- amorphous SiO₂ with 4.1 OH/nm², reaction [C2H3O2]* + Hf(NO3)4 → NO3* + [C2H3O2]Hf(NO3)3 at a full inhibitor layer of acetic acid (bound by AcOH + OH* → C2H3O2* + H2O; 3.4 per nm²), simulation cell cross-section 1.45 nm²: HSE06-D3(BJ)//r2SCAN+rVV10 (remark: not checked against measurements; an unconfirmed saddle; one patch of a glass that a learned potential made; the slab has a lower form) transition-state energy (relative to the separated reactants) 0.68 eV, activation barrier (from the adsorbed state) 1.99 eV